Relaxed structures from a DFT study of the reaction O-H* + SnMe(NMe2)3 → O-SnMe(NMe2)2* + HNMe2 (first ligand exchange) on hydroxylated α-Al2O3(0001), with 15.3 bridging OH per nm²

They can include metastable forms, forms that only their symmetry keeps from distorting, and reference structures, such as a clean host or a free molecule. Many lattices were held, and may come from another functional. Learned potentials proposed many of the starting structures, and made any amorphous part.

A slab (49 Al, 7 C, 42 H, 3 N, 84 O and 1 Sn atoms), relaxed in r2SCAN+rVV10 with the first 35 atoms held:
186
Lattice="12.5758 0 0 -6.2879 10.891 0 0 0 27.5" pbc="T T F"
Al 0.001 0 6
Al 8.085 1.556 6
Al 3.594 3.112 6
Al -0.897 4.668 6
Al 7.187 6.224 6
Al 2.696 7.78 6
Al -1.796 9.335 6
O 11.002 0.59 6.137
O 1.299 1.069 6.137
O 3.871 1.453 6.137
O 6.511 2.146 6.137
O 9.383 2.625 6.137
O -0.621 3.009 6.137
O 2.019 3.702 6.137
O 4.892 4.181 6.137
O 7.464 4.565 6.137
O -2.472 5.258 6.137
O 0.401 5.737 6.137
O 2.972 6.121 6.137
O 5.612 6.814 6.137
O -4.091 7.293 6.137
O -1.519 7.677 6.137
O 1.121 8.369 6.137
O 3.994 8.848 6.137
O 6.565 9.233 6.137
O -3.37 9.925 6.137
O -0.498 10.404 6.137
O 2.074 10.788 6.137
Al 5.39 1.038 7.002
Al 0.899 2.594 7.002
Al 8.984 4.149 7.002
Al 4.492 5.705 7.002
Al 0.001 7.261 7.002
Al -4.49 8.817 7.002
Al 3.594 10.373 7.002
Al 2.696 0.519 7.279
Al 10.78 2.075 7.28
Al 6.289 3.631 7.279
Al 1.798 5.187 7.279
Al -2.693 6.742 7.28
Al 5.39 8.299 7.279
Al 0.898 9.854 7.278
O 4.275 0.067 8.278
O 6.788 0.559 8.276
O 9.599 0.932 8.279
O -0.216 1.622 8.281
O 2.296 2.116 8.279
O 5.107 2.488 8.278
O 7.87 3.178 8.28
O 10.381 3.671 8.278
O 0.616 4.043 8.278
O 3.378 4.734 8.279
O 5.89 5.227 8.277
O 8.7 5.599 8.279
O -1.114 6.289 8.278
O 1.398 6.781 8.273
O 4.209 7.155 8.278
O 6.971 7.846 8.28
O -3.094 8.339 8.277
O -0.284 8.711 8.274
O 2.482 9.403 8.276
O 4.992 9.895 8.278
O -4.774 10.268 8.278
Al 0.003 -0.001 9.15
Al -0.894 4.667 9.15
Al 7.187 6.222 9.149
Al 2.694 7.778 9.146
Al 8.085 1.554 9.151
Al 3.594 3.112 9.151
Al -1.794 9.334 9.151
Al 5.387 1.038 9.606
Al 0.898 2.597 9.61
Al 8.981 4.149 9.607
Al 4.487 5.706 9.607
Al 0 7.261 9.607
Al -4.491 8.818 9.607
Al 3.589 10.373 9.606
O 1.31 8.264 10.446
O 8.361 0.119 10.463
O 11.186 0.476 10.47
O 1.112 0.964 10.465
O 3.87 1.678 10.462
O 6.696 2.033 10.465
O 9.196 2.519 10.466
O -0.623 3.232 10.462
O 2.203 3.592 10.471
O 4.706 4.076 10.463
O 7.463 4.788 10.462
O -2.288 5.144 10.467
O 0.211 5.63 10.461
O 2.969 6.343 10.456
O 5.799 6.699 10.464
O 8.296 7.187 10.462
O -1.522 7.898 10.454
O 3.807 8.745 10.462
O 6.566 9.457 10.462
O -3.186 9.811 10.47
O -0.69 10.298 10.455
Al 2.699 0.516 11.383
Al 10.781 2.073 11.382
Al 6.29 3.627 11.381
Al 1.797 5.193 11.407
Al -2.693 6.742 11.375
Al 5.39 8.296 11.377
Al 0.887 9.843 11.384
Al 12.556 0.021 11.718
Al 8.062 1.569 11.719
Al 3.571 3.134 11.717
Al -0.919 4.689 11.715
Al 7.165 6.241 11.716
Al 2.667 7.791 11.708
Al -1.808 9.351 11.723
O 4.219 7.319 12.545
O 6.93 0.442 12.59
H 4.835 0.591 12.637
O 9.605 1.096 12.572
O -0.422 1.542 12.628
O 2.453 1.995 12.612
O 5.113 2.657 12.568
O 7.665 3.093 12.627
O -2.04 3.552 12.612
H 8.422 3.706 12.643
O 0.615 4.213 12.574
O 3.171 4.647 12.631
O 6.052 5.105 12.617
H 3.906 5.286 12.649
O 8.709 5.767 12.564
O -1.312 6.216 12.626
O 1.542 6.674 12.581
H -0.554 6.831 12.614
O 6.767 7.764 12.627
O -2.939 8.215 12.604
H 7.526 8.374 12.644
O -0.272 8.89 12.554
O 2.279 9.318 12.625
O 5.156 9.771 12.619
H 3.023 9.945 12.602
O -4.767 10.436 12.571
O -2.217 10.877 12.63
H 0.331 2.16 12.651
H 7.265 0.119 13.43
H 2.88 1.698 13.421
H -1.609 3.257 13.419
H 6.49 4.802 13.418
H -2.507 7.906 13.406
H 5.608 9.452 13.406
H 9.758 1.404 13.466
H 5.273 2.957 13.464
H 0.77 4.553 13.456
H 8.868 6.057 13.463
H 1.851 6.562 13.506
H 4.375 7.564 13.457
H -0.071 9.096 13.489
H -4.616 10.739 13.467
H 3.626 9.991 14.652
H 3.832 5.323 15.074
H -1.976 9.066 15.068
H 5.4 0.264 15.151
H -1.079 7.543 15.231
H 1.58 4.638 15.26
H 0.26 5.827 15.363
N 2.216 6.628 15.36
N 0.079 9.304 15.356
H 4.304 6.976 15.488
H 7.108 0.384 15.597
C -1.157 8.567 15.607
C 1.263 5.584 15.727
C 3.571 6.189 15.696
C 3.495 9.856 15.726
C -0.098 10.7 15.764
Sn 1.854 8.541 16.089
H 4.406 9.441 16.161
H 3.294 10.819 16.2
H -1.443 8.539 16.672
H 1.208 5.394 16.812
H 3.681 5.904 16.757
H -0.373 10.806 16.826
H -0.113 7.267 18.057
N 1.604 8.483 18.126
H 3.378 9.538 18.536
C 0.696 7.538 18.741
C 2.706 8.814 19.004
H 1.194 6.603 19.055
H 3.308 7.934 19.298
H 0.234 7.973 19.642
H 2.333 9.269 19.935

A slab (49 Al, 5 C, 35 H, 2 N, 84 O and 1 Sn atoms), relaxed in r2SCAN+rVV10 with the first 35 atoms held:
176
Lattice="12.5758 0 0 -6.2879 10.891 0 0 0 27.5" pbc="T T F"
Al 0.001 0 6
Al 8.085 1.556 6
Al 3.594 3.112 6
Al -0.897 4.668 6
Al 7.187 6.224 6
Al 2.696 7.78 6
Al -1.796 9.335 6
O 11.002 0.59 6.137
O 1.299 1.069 6.137
O 3.871 1.453 6.137
O 6.511 2.146 6.137
O 9.383 2.625 6.137
O -0.621 3.009 6.137
O 2.019 3.702 6.137
O 4.892 4.181 6.137
O 7.464 4.565 6.137
O -2.472 5.258 6.137
O 0.401 5.737 6.137
O 2.972 6.121 6.137
O 5.612 6.814 6.137
O -4.091 7.293 6.137
O -1.519 7.677 6.137
O 1.121 8.369 6.137
O 3.994 8.848 6.137
O 6.565 9.233 6.137
O -3.37 9.925 6.137
O -0.498 10.404 6.137
O 2.074 10.789 6.137
Al 5.391 1.038 7.002
Al 0.899 2.594 7.002
Al 8.984 4.149 7.002
Al 4.492 5.705 7.002
Al 0.001 7.261 7.002
Al -4.491 8.817 7.002
Al 3.594 10.373 7.002
Al 2.695 0.519 7.278
Al 10.78 2.075 7.279
Al 6.289 3.631 7.279
Al 1.797 5.187 7.279
Al -2.694 6.742 7.279
Al 5.39 8.298 7.279
Al 0.9 9.854 7.279
O 4.276 0.068 8.279
O 6.788 0.56 8.278
O 9.6 0.931 8.278
O -0.215 1.622 8.277
O 2.296 2.116 8.279
O 5.107 2.49 8.28
O 7.869 3.178 8.279
O 10.38 3.671 8.276
O 0.617 4.042 8.279
O 3.378 4.733 8.28
O 5.888 5.225 8.28
O 8.699 5.599 8.276
O -1.114 6.291 8.277
O 1.398 6.781 8.276
O 4.209 7.155 8.278
O 6.97 7.845 8.28
O -3.094 8.338 8.276
O -0.284 8.712 8.274
O 2.482 9.403 8.276
O 4.992 9.894 8.277
O -4.774 10.267 8.278
Al -0.001 0.001 9.147
Al 3.593 3.112 9.148
Al 7.188 6.22 9.15
Al 2.694 7.778 9.149
Al -1.793 9.333 9.146
Al 8.09 1.555 9.151
Al -0.899 4.667 9.153
Al 5.392 1.039 9.605
Al 0.894 2.601 9.607
Al 8.983 4.147 9.609
Al 4.486 5.708 9.61
Al 0 7.26 9.607
Al -4.495 8.814 9.604
Al 3.593 10.372 9.609
O 1.309 8.271 10.442
O 8.363 0.122 10.463
O 11.185 0.474 10.468
O 1.112 0.964 10.457
O 3.871 1.681 10.458
O 6.696 2.034 10.466
O 9.195 2.516 10.462
O -0.626 3.224 10.457
O 2.204 3.594 10.479
O 4.702 4.081 10.477
O 7.463 4.788 10.462
O -2.289 5.147 10.46
O 0.202 5.622 10.456
O 2.971 6.338 10.46
O 5.798 6.697 10.467
O 8.298 7.186 10.463
O -1.519 7.902 10.46
O 3.809 8.74 10.464
O 6.563 9.453 10.459
O -3.185 9.812 10.459
O -0.687 10.301 10.462
Al 2.694 0.516 11.358
Al 10.778 2.076 11.403
Al 6.297 3.628 11.384
Al 1.775 5.202 11.404
Al -2.691 6.736 11.378
Al 5.389 8.29 11.386
Al 0.901 9.85 11.378
Al 12.552 0.006 11.711
Al 8.068 1.572 11.718
Al 3.578 3.138 11.71
Al -0.921 4.667 11.724
Al 7.165 6.24 11.718
Al 2.673 7.797 11.715
Al -1.82 9.356 11.713
O 1.524 6.691 12.528
O -4.76 10.432 12.549
O 6.94 0.442 12.606
H 4.833 0.596 12.63
O 9.605 1.098 12.583
O -0.405 1.528 12.618
O 2.458 1.997 12.613
H 0.344 2.143 12.553
O 5.115 2.653 12.565
O 7.669 3.095 12.627
O -2.044 3.543 12.596
H 8.438 3.695 12.643
O 0.621 4.242 12.597
O 6.051 5.102 12.62
O 8.709 5.773 12.568
O -1.311 6.214 12.618
H -0.538 6.81 12.588
O 4.215 7.311 12.563
O 6.767 7.762 12.625
O -2.939 8.222 12.606
H 7.523 8.375 12.638
O -0.281 8.889 12.564
O 2.271 9.319 12.625
O 5.147 9.769 12.611
O -2.222 10.886 12.617
O 3.143 4.626 12.684
H 3.867 5.279 12.734
H 3.022 9.939 12.654
H 7.352 0.151 13.424
H 2.937 1.63 13.363
H 6.493 4.804 13.421
H -2.519 7.929 13.42
H 5.555 9.469 13.428
H 9.766 1.44 13.464
H 5.313 2.915 13.465
H -1.668 3.376 13.494
H 8.853 6.061 13.47
H 1.686 6.505 13.487
H 4.357 7.576 13.473
H -0.111 9.163 13.466
H -4.586 10.685 13.456
Sn 1.037 4.115 14.502
H -1.796 5.45 14.963
H -0.273 6.981 14.956
H 3.392 2.932 15.114
N 1.581 6.019 15.136
N -0.881 3.578 15.153
H 2.073 1.751 15.371
H 3.585 5.449 15.408
H -0.394 1.56 15.476
C 2.384 2.787 15.503
H 1.055 8.006 15.521
C 0.613 7 15.595
H 9.778 4.203 15.72
C -1.776 4.607 15.659
H 3.224 7.136 15.799
C 2.836 6.107 15.859
H 10.582 2.043 16.046
C -0.946 2.37 15.96
H 2.364 3.033 16.567
H 0.296 6.853 16.641
H -1.511 4.977 16.665
H 2.753 5.857 16.931
H -0.567 2.493 16.991

A slab (49 Al, 5 C, 35 H, 2 N, 84 O and 1 Sn atoms), relaxed in r2SCAN+rVV10 with the first 35 atoms held:
176
Lattice="12.5758 0 0 -6.2879 10.891 0 0 0 27.5" pbc="T T F"
Al 0.001 0 6
Al 8.085 1.556 6
Al 3.594 3.112 6
Al -0.897 4.668 6
Al 7.187 6.224 6
Al 2.696 7.78 6
Al -1.796 9.335 6
O 11.002 0.59 6.137
O 1.299 1.069 6.137
O 3.871 1.453 6.137
O 6.511 2.146 6.137
O 9.383 2.625 6.137
O -0.621 3.009 6.137
O 2.019 3.702 6.137
O 4.892 4.181 6.137
O 7.464 4.565 6.137
O -2.472 5.258 6.137
O 0.401 5.737 6.137
O 2.972 6.121 6.137
O 5.612 6.814 6.137
O -4.091 7.293 6.137
O -1.519 7.677 6.137
O 1.121 8.369 6.137
O 3.994 8.848 6.137
O 6.565 9.233 6.137
O -3.37 9.925 6.137
O -0.498 10.404 6.137
O 2.074 10.789 6.137
Al 5.391 1.038 7.002
Al 0.899 2.594 7.002
Al 8.984 4.149 7.002
Al 4.492 5.705 7.002
Al 0.001 7.261 7.002
Al -4.491 8.817 7.002
Al 3.594 10.373 7.002
Al 2.696 0.519 7.279
Al 10.78 2.075 7.279
Al 6.288 3.63 7.28
Al 1.797 5.186 7.279
Al -2.694 6.742 7.278
Al 5.39 8.299 7.279
Al 0.899 9.855 7.279
O 4.276 0.066 8.279
O 6.788 0.559 8.278
O 9.598 0.932 8.281
O -0.215 1.622 8.277
O 2.297 2.115 8.278
O 5.108 2.488 8.28
O 7.869 3.178 8.281
O 10.379 3.671 8.275
O 0.618 4.044 8.277
O 3.379 4.735 8.282
O 5.889 5.225 8.277
O 8.7 5.599 8.278
O -1.114 6.288 8.276
O 1.399 6.781 8.275
O 4.207 7.154 8.28
O 6.97 7.847 8.279
O -3.095 8.339 8.275
O -0.282 8.71 8.275
O 2.481 9.404 8.275
O 4.992 9.895 8.277
O -4.773 10.268 8.277
Al 0.003 0.002 9.148
Al -0.896 4.666 9.147
Al 7.187 6.222 9.146
Al 2.692 7.781 9.144
Al 8.085 1.553 9.154
Al 3.595 3.11 9.153
Al -1.794 9.332 9.151
Al 5.388 1.035 9.609
Al 0.899 2.6 9.61
Al 8.981 4.148 9.606
Al 4.485 5.704 9.609
Al 0 7.263 9.607
Al -4.489 8.82 9.604
Al 3.589 10.375 9.607
O -0.632 3.229 10.444
O -1.531 7.893 10.447
O 1.317 8.264 10.448
O 8.362 0.115 10.47
O 11.187 0.476 10.466
O 1.113 0.967 10.465
O 3.872 1.678 10.463
O 6.697 2.03 10.467
O 9.194 2.517 10.465
O 2.213 3.591 10.467
O 4.708 4.079 10.47
O 7.464 4.787 10.464
O -2.29 5.143 10.467
O 0.212 5.634 10.461
O 2.965 6.338 10.473
O 5.801 6.698 10.458
O 8.295 7.187 10.46
O 3.809 8.744 10.456
O 6.568 9.46 10.457
O -3.186 9.813 10.465
O -0.688 10.295 10.459
Al 2.7 0.517 11.382
Al 10.78 2.075 11.377
Al 6.293 3.625 11.382
Al 1.789 5.182 11.419
Al -2.698 6.739 11.373
Al 5.397 8.301 11.362
Al 0.892 9.844 11.395
Al 12.555 0.026 11.717
Al 8.065 1.566 11.725
Al 3.573 3.133 11.721
Al -0.908 4.681 11.71
Al 7.163 6.241 11.712
Al 2.68 7.787 11.7
Al -1.811 9.353 11.722
O 0.625 4.2 12.526
H -0.574 6.861 12.525
O 4.238 7.319 12.53
O -0.273 8.891 12.527
O 6.936 0.44 12.598
H 4.832 0.584 12.647
O 9.611 1.098 12.567
O -0.42 1.55 12.622
O 2.456 1.998 12.617
H 0.329 2.175 12.625
O 5.118 2.656 12.566
O 7.667 3.094 12.628
O -2.039 3.558 12.609
H 8.427 3.703 12.646
O 6.054 5.107 12.622
H 3.935 5.273 12.633
O 8.707 5.772 12.571
O -1.304 6.221 12.618
O 1.558 6.684 12.62
O 6.768 7.767 12.62
O -2.944 8.219 12.6
H 7.525 8.379 12.635
O 2.284 9.293 12.648
O 5.151 9.775 12.611
O -4.768 10.437 12.565
O -2.224 10.876 12.626
O 3.183 4.652 12.651
H 3.036 9.913 12.664
H 7.252 0.124 13.448
H 2.885 1.692 13.422
H -1.614 3.253 13.417
H 6.502 4.795 13.414
H 4.458 7.581 13.423
H -2.545 7.956 13.433
H 5.591 9.469 13.41
H 9.773 1.381 13.468
H 5.287 2.931 13.468
H 0.809 4.321 13.489
H 8.842 6.093 13.464
H -0.024 8.78 13.473
H -4.598 10.715 13.466
Sn 1.654 6.654 14.571
H -1.106 5.054 14.946
H 4.286 6.278 15.091
H -1.427 7.131 15.067
N 0.375 8.203 15.113
N 0.965 4.794 15.155
H 1.954 9.571 15.33
H 2.924 4.086 15.407
H 3.876 7.996 15.389
C 3.551 6.962 15.519
H -0.601 3.483 15.592
C -0.394 4.565 15.616
C -0.952 7.929 15.643
H -1.574 8.833 15.551
H 1.653 2.916 15.771
C 1.011 9.307 15.817
H 0.357 10.191 15.777
C 1.936 3.974 15.862
H -0.581 4.906 16.647
H 3.444 6.76 16.587
H -0.956 7.635 16.706
H 2.011 4.204 16.939
H 1.209 9.101 16.883

A slab (49 Al, 5 C, 35 H, 2 N, 84 O and 1 Sn atoms), relaxed in r2SCAN+rVV10 with the first 35 atoms held:
176
Lattice="12.5758 0 0 -6.2879 10.891 0 0 0 27.5" pbc="T T F"
Al 0.001 0 6
Al 8.085 1.556 6
Al 3.594 3.112 6
Al -0.897 4.668 6
Al 7.187 6.224 6
Al 2.696 7.78 6
Al -1.796 9.335 6
O 11.002 0.59 6.137
O 1.299 1.069 6.137
O 3.871 1.453 6.137
O 6.511 2.146 6.137
O 9.383 2.625 6.137
O -0.621 3.009 6.137
O 2.019 3.702 6.137
O 4.892 4.181 6.137
O 7.464 4.565 6.137
O -2.472 5.258 6.137
O 0.401 5.737 6.137
O 2.972 6.121 6.137
O 5.612 6.814 6.137
O -4.091 7.293 6.137
O -1.519 7.677 6.137
O 1.121 8.369 6.137
O 3.994 8.848 6.137
O 6.565 9.233 6.137
O -3.37 9.925 6.137
O -0.498 10.404 6.137
O 2.074 10.789 6.137
Al 5.391 1.038 7.002
Al 0.899 2.594 7.002
Al 8.984 4.149 7.002
Al 4.492 5.705 7.002
Al 0.001 7.261 7.002
Al -4.491 8.817 7.002
Al 3.594 10.373 7.002
Al 2.695 0.518 7.278
Al 10.781 2.075 7.28
Al 6.29 3.631 7.279
Al 1.795 5.187 7.279
Al -2.693 6.742 7.28
Al 5.39 8.299 7.279
Al 0.899 9.854 7.278
O 4.275 0.068 8.278
O 6.787 0.559 8.275
O 9.6 0.932 8.277
O -0.214 1.622 8.279
O 2.295 2.117 8.277
O 5.107 2.49 8.279
O 7.869 3.178 8.278
O 10.381 3.67 8.278
O 0.616 4.042 8.28
O 3.379 4.734 8.276
O 5.889 5.225 8.281
O 8.701 5.598 8.279
O -1.116 6.29 8.278
O 1.398 6.78 8.274
O 4.209 7.155 8.278
O 6.971 7.845 8.281
O -3.095 8.338 8.277
O -0.285 8.712 8.273
O 2.483 9.403 8.274
O 4.993 9.893 8.276
O -4.774 10.267 8.278
Al 0.002 -0.001 9.148
Al 8.087 1.555 9.148
Al 3.592 3.113 9.136
Al 2.694 7.779 9.147
Al -1.796 9.334 9.149
Al -0.901 4.667 9.161
Al 7.19 6.221 9.154
Al 5.389 1.037 9.605
Al 0.898 2.599 9.609
Al 8.985 4.149 9.61
Al 4.49 5.709 9.607
Al -0.004 7.265 9.605
Al -4.492 8.814 9.609
Al 3.592 10.369 9.606
O 3.861 1.676 10.45
O 0.199 5.625 10.448
O 1.311 8.273 10.434
O 8.361 0.121 10.459
O 11.187 0.471 10.462
O 1.114 0.967 10.466
O 6.699 2.033 10.458
O 9.196 2.516 10.462
O -0.619 3.225 10.465
O 2.215 3.606 10.468
O 4.701 4.083 10.477
O 7.463 4.786 10.464
O -2.283 5.134 10.473
O 2.975 6.333 10.461
O 5.799 6.696 10.471
O 8.3 7.182 10.465
O -1.52 7.901 10.459
O 3.81 8.738 10.462
O 6.566 9.454 10.463
O -3.188 9.812 10.464
O -0.687 10.3 10.459
Al 2.693 0.516 11.39
Al 10.778 2.07 11.378
Al 6.298 3.627 11.383
Al 1.76 5.213 11.376
Al -2.684 6.728 11.384
Al 5.392 8.289 11.388
Al 0.899 9.849 11.377
Al 12.554 0.007 11.713
Al 8.064 1.57 11.715
Al 3.588 3.118 11.682
Al 7.167 6.239 11.724
Al 2.674 7.798 11.712
Al -1.822 9.353 11.716
Al -0.881 4.669 11.752
O 5.123 2.642 12.524
O 1.529 6.691 12.51
O 6.939 0.442 12.605
H 4.818 0.602 12.638
O 9.605 1.096 12.564
O -0.422 1.533 12.61
O 2.452 2.022 12.615
H 0.324 2.154 12.567
O 7.668 3.093 12.624
O -2.031 3.544 12.61
H 8.426 3.705 12.643
O 0.671 4.252 12.603
O 6.048 5.1 12.625
O 8.709 5.761 12.569
O -1.313 6.208 12.623
H -0.546 6.813 12.62
O 4.214 7.309 12.568
O 6.767 7.763 12.626
O -2.941 8.215 12.604
H 7.526 8.374 12.648
O -0.279 8.887 12.56
O 2.273 9.321 12.62
O 5.144 9.769 12.61
H 3.023 9.942 12.641
O -4.767 10.445 12.571
O -2.225 10.879 12.616
O 3.157 4.61 12.715
H 3.876 5.272 12.784
H 7.339 0.147 13.428
H -1.655 3.259 13.447
H 6.491 4.779 13.417
H -2.535 7.933 13.428
H 5.553 9.473 13.428
H 9.763 1.368 13.469
H 2.91 1.863 13.468
H 5.288 2.794 13.453
H 8.873 6.036 13.472
H 1.64 6.526 13.489
H 4.336 7.617 13.468
H -0.114 9.153 13.465
H -4.585 10.735 13.466
Sn 1.578 4.029 14.374
H 4.695 4.193 14.802
H -0.387 2.231 15.028
N 3.137 2.822 15.13
N 1.737 5.997 15.071
H 3.83 6.15 15.135
H -0.347 6.246 15.154
H -0.964 3.9 15.303
C -0.127 3.21 15.438
C 4.386 3.439 15.531
H 5.182 2.677 15.597
C 0.548 6.527 15.718
C 2.952 6.496 15.685
H 0.597 7.627 15.731
H 2.954 7.597 15.66
H 1.803 1.334 15.8
C 2.724 1.833 16.113
H 3.503 1.062 16.207
H 0.08 3.12 16.506
H 4.342 3.929 16.519
H 3.073 6.195 16.74
H 0.425 6.194 16.763
H 2.553 2.249 17.123

A slab (49 Al, 5 C, 35 H, 2 N, 84 O and 1 Sn atoms), relaxed in r2SCAN+rVV10 with the first 35 atoms held:
176
Lattice="12.5758 0 0 -6.2879 10.891 0 0 0 27.5" pbc="T T F"
Al 0.001 0 6
Al 8.085 1.556 6
Al 3.594 3.112 6
Al -0.897 4.668 6
Al 7.187 6.224 6
Al 2.696 7.78 6
Al -1.796 9.335 6
O 11.002 0.59 6.137
O 1.299 1.069 6.137
O 3.871 1.453 6.137
O 6.511 2.146 6.137
O 9.383 2.625 6.137
O -0.621 3.009 6.137
O 2.019 3.702 6.137
O 4.892 4.181 6.137
O 7.464 4.565 6.137
O -2.472 5.258 6.137
O 0.401 5.737 6.137
O 2.972 6.121 6.137
O 5.612 6.814 6.137
O -4.091 7.293 6.137
O -1.519 7.677 6.137
O 1.121 8.369 6.137
O 3.994 8.848 6.137
O 6.565 9.233 6.137
O -3.37 9.925 6.137
O -0.498 10.404 6.137
O 2.074 10.788 6.137
Al 5.39 1.038 7.002
Al 0.899 2.594 7.002
Al 8.984 4.149 7.002
Al 4.492 5.705 7.002
Al 0.001 7.261 7.002
Al -4.49 8.817 7.002
Al 3.594 10.373 7.002
Al 2.695 0.519 7.278
Al 10.78 2.075 7.279
Al 6.289 3.631 7.279
Al 1.797 5.187 7.28
Al -2.694 6.742 7.279
Al 5.39 8.298 7.279
Al 0.9 9.854 7.279
O 4.276 0.068 8.279
O 6.788 0.56 8.278
O 9.6 0.931 8.277
O -0.215 1.622 8.277
O 2.296 2.117 8.279
O 5.107 2.49 8.28
O 7.869 3.178 8.28
O 10.38 3.671 8.276
O 0.616 4.043 8.279
O 3.378 4.733 8.281
O 5.888 5.225 8.28
O 8.699 5.599 8.277
O -1.114 6.291 8.278
O 1.398 6.781 8.276
O 4.209 7.155 8.279
O 6.97 7.845 8.28
O -3.094 8.338 8.277
O -0.284 8.712 8.274
O 2.482 9.403 8.277
O 4.992 9.894 8.277
O -4.774 10.267 8.277
Al -0.001 0.001 9.147
Al 3.593 3.112 9.148
Al 7.188 6.22 9.15
Al -1.793 9.333 9.146
Al 8.09 1.555 9.151
Al -0.899 4.667 9.153
Al 2.694 7.778 9.15
Al 5.392 1.039 9.605
Al 0.894 2.6 9.608
Al 8.983 4.147 9.609
Al 4.485 5.708 9.611
Al 0 7.26 9.608
Al -4.495 8.814 9.605
Al 3.592 10.371 9.609
O 1.309 8.272 10.442
O 8.362 0.122 10.462
O 11.185 0.474 10.468
O 1.112 0.964 10.456
O 3.87 1.681 10.458
O 6.696 2.034 10.466
O 9.195 2.516 10.462
O -0.626 3.224 10.456
O 2.204 3.595 10.48
O 4.702 4.081 10.477
O 7.463 4.788 10.462
O -2.289 5.146 10.46
O 0.203 5.622 10.457
O 2.97 6.338 10.462
O 5.798 6.698 10.468
O 8.298 7.186 10.463
O -1.519 7.902 10.46
O 3.809 8.74 10.464
O 6.563 9.453 10.459
O -3.185 9.812 10.459
O -0.687 10.301 10.462
Al 2.694 0.516 11.358
Al 10.778 2.075 11.402
Al 6.296 3.629 11.384
Al 1.775 5.202 11.406
Al -2.691 6.736 11.379
Al 5.389 8.29 11.387
Al 0.901 9.851 11.378
Al 12.552 0.006 11.71
Al 8.068 1.572 11.718
Al 3.578 3.137 11.71
Al -0.921 4.667 11.724
Al 7.165 6.24 11.718
Al 2.672 7.797 11.716
Al -1.82 9.356 11.714
O 1.524 6.692 12.53
O -4.76 10.432 12.549
O 6.939 0.442 12.605
H 4.833 0.596 12.63
O 9.605 1.097 12.581
O -0.405 1.528 12.616
O 2.457 1.997 12.612
H 0.345 2.141 12.554
O 5.115 2.653 12.565
O 7.669 3.095 12.627
O -2.043 3.543 12.596
H 8.437 3.695 12.644
O 0.62 4.243 12.598
O 6.051 5.103 12.62
O 8.709 5.773 12.569
O -1.31 6.214 12.618
H -0.537 6.81 12.588
O 4.214 7.312 12.564
O 6.767 7.762 12.626
O -2.939 8.222 12.607
H 7.523 8.375 12.639
O -0.281 8.889 12.564
O 2.271 9.32 12.625
O 5.147 9.769 12.612
O -2.222 10.886 12.617
O 3.144 4.626 12.685
H 3.868 5.279 12.734
H 3.022 9.94 12.654
H 7.351 0.149 13.423
H 2.933 1.63 13.364
H 6.492 4.804 13.421
H -2.516 7.929 13.42
H 5.556 9.469 13.428
H 9.769 1.434 13.465
H 5.311 2.912 13.465
H -1.664 3.371 13.492
H 8.849 6.064 13.471
H 1.679 6.512 13.491
H 4.356 7.578 13.473
H -0.111 9.162 13.466
H -4.586 10.682 13.457
Sn 1.035 4.118 14.505
H -1.807 5.446 14.93
H -0.278 6.973 15.009
H 3.386 2.922 15.114
N 1.585 6.02 15.141
N -0.88 3.585 15.156
H 2.062 1.747 15.366
H 3.595 5.456 15.376
H -0.381 1.574 15.504
C 2.377 2.781 15.5
C -1.797 4.609 15.633
C 0.615 6.98 15.639
H 1.048 7.99 15.593
H 9.759 4.196 15.671
C 2.85 6.103 15.849
H 3.23 7.135 15.802
H 10.584 2.049 16.049
C -0.946 2.385 15.972
H 2.356 3.024 16.565
H -1.56 4.989 16.641
H 0.308 6.799 16.683
H 2.782 5.834 16.917
H -0.581 2.52 17.006
